Relaxed structures from a DFT study of C on O's site next to Sc on Zr's site in ZrO2 (P21/c); on the O site with 3 Zr at a mean 2.09 Å

They can include metastable forms, forms that only their symmetry keeps from distorting, and reference structures, such as a clean host or a free molecule. Many lattices were held, and may come from another functional. Learned potentials proposed many of the starting structures, and made any amorphous part.

A supercell with the defect (1 C, 95 O, 1 Sc and 47 Zr atoms, net moment 1 μB), relaxed in HSE06:
144
Lattice="-4.2917 -10.4497 -5.2508 4.2917 -10.4497 5.2508 -11.1685 5.2249 5.2802" pbc="T T T"
Zr -3.411 -10.26 -3.749
O -4.97 -9.122 -2.749
O -4.584 -11.794 -2.491
O -4.491 -6.569 -2.49
O -7.732 -9.625 -1.923
O -2.552 -4.21 -1.855
O -2.566 -14.751 -1.846
O -2.633 -9.554 -1.847
Zr -5.997 -10.627 -1.467
Zr -6.063 -5.44 -1.523
Zr -3.812 -13.294 -1.099
Zr -8.944 -8.088 -1.115
Zr -3.796 -8.05 -1.103
O -7.225 -12.158 -0.861
O -2.107 -17.341 -0.759
O -2.123 -12.149 -0.775
O -7.254 -6.957 -0.794
O -12.407 -6.934 -0.768
O -2.12 -6.909 -0.772
O -0.212 -19.594 -0.109
O -5.38 -14.39 -0.108
O -0.212 -14.388 -0.127
O -10.516 -9.188 -0.121
O -5.369 -9.188 -0.118
O -0.229 -9.183 -0.126
O -10.549 -3.965 -0.103
O -0.195 -3.987 -0.126
O -5.377 -3.944 -0.115
C -2.411 -1.076 -0.123
O -4.923 -11.708 0.149
O -10.066 -6.516 0.135
O -4.939 -6.498 0.139
O -8.167 -8.784 0.742
O -3.041 -13.971 0.786
O -3.043 -8.747 0.783
O -3.018 -3.598 0.782
O -13.35 -3.532 0.814
O -8.209 -3.543 0.787
Zr -1.34 -18.05 1.104
Zr -6.49 -12.843 1.103
Zr -1.332 -12.847 1.118
Zr -11.645 -7.62 1.119
Zr -6.501 -7.61 1.117
Zr -1.334 -7.624 1.112
Sc -1.224 -2.593 1.129
Zr -11.66 -2.389 1.133
Zr -6.528 -2.403 1.124
O -2.554 -0.947 1.27
Zr -4.244 -15.449 1.535
Zr 0.915 -15.43 1.53
Zr -9.395 -10.232 1.533
Zr -4.236 -10.227 1.55
Zr 0.902 -10.228 1.544
Zr -9.412 -5.012 1.539
Zr -4.233 -5.01 1.54
Zr 0.942 -5.028 1.53
Zr -4.308 0.26 1.455
O -7.69 -11.355 1.842
O -2.536 -16.567 1.854
O -2.55 -11.368 1.855
O -7.717 -6.166 1.87
O -2.544 -6.162 1.872
O -12.868 -6.148 1.868
O -7.709 -0.914 1.866
O -0.659 -14.351 2.5
O -5.814 -14.327 2.51
O -10.949 -9.106 2.514
O -5.81 -9.104 2.508
O -0.667 -9.132 2.497
O -10.97 -3.885 2.526
O -5.808 -3.884 2.515
O -5.809 1.35 2.501
O -0.601 -3.961 2.554
O -5.355 -17.021 2.761
O -10.493 -11.781 2.774
O -5.369 -11.789 2.766
O -0.216 -11.795 2.785
O -10.525 -6.562 2.775
O -5.377 -6.57 2.777
O -0.198 -6.589 2.752
O -10.52 -1.341 2.778
O -5.353 -1.335 2.753
O 1.738 -9.382 3.293
O -8.619 -14.763 3.43
O -3.483 -14.776 3.424
O -8.602 -9.504 3.397
O -3.483 -9.543 3.424
O -8.613 -4.302 3.389
O -3.473 -4.33 3.427
O -8.624 0.907 3.427
Zr -6.918 -15.902 3.747
Zr -6.923 -10.663 3.741
Zr -1.789 -10.692 3.735
Zr -6.925 -5.439 3.749
Zr -1.762 -5.449 3.736
Zr -6.932 -0.228 3.743
Zr -12.055 -10.667 3.762
Zr -12.093 -5.453 3.757
Zr -12.066 -0.222 3.76
Zr 0.496 -8.042 4.139
Zr -4.664 -2.826 4.146
Zr -9.815 -13.276 4.177
Zr -4.695 -13.287 4.163
Zr 0.491 -13.288 4.246
Zr -9.824 -8.051 4.176
Zr -4.683 -8.055 4.17
Zr -9.828 -2.853 4.169
Zr -9.834 2.408 4.173
O -3.016 -12.162 4.476
O -8.131 -12.137 4.497
O -2.982 -6.932 4.485
O -8.133 -1.703 4.494
O -8.165 -6.862 4.558
O -6.245 -9.175 5.146
O -1.093 -9.171 5.117
O -6.228 -3.957 5.139
O -10.933 -11.7 5.412
O -5.8 -11.723 5.4
O -0.743 -11.717 5.394
O -10.953 -6.5 5.414
O -5.801 -6.495 5.404
O -0.649 -6.475 5.38
O -10.935 -1.294 5.411
O -5.789 -1.28 5.388
O -10.934 3.93 5.371
O -9.031 -8.776 6.025
O 1.218 -8.688 6.04
O -9.01 -3.602 5.996
O -3.902 -3.495 6.039
O -3.906 -8.742 6.056
O -9.042 1.693 6.055
Zr -7.362 -7.606 6.403
Zr -2.213 -7.594 6.359
Zr -7.349 -2.405 6.368
Zr -5.111 -10.223 6.797
Zr -5.104 -4.996 6.796
O -8.572 -11.361 7.145
O -3.398 -6.115 7.104
O -8.55 -0.944 7.134
O -8.661 -6.274 7.314
O -6.668 -9.104 7.779
O -6.654 -3.865 7.776
O -6.216 -6.557 8.009
Zr -7.791 -5.393 9.043
